α-quartz silica, Ga–Na complex (Ga_Si–Na_i), charge +1, spin 1/2, about C1 symmetry, nucleus: Si with 4 O at 1.60 to 1.62 Å, 3.68 Å from the atom with the most spin by DD-PBE0 on HSE06 geometries (remark: HSE06, which gave the structure, may spread the hole too far) => Voronoi atomic spin population ρ 0.000 electrons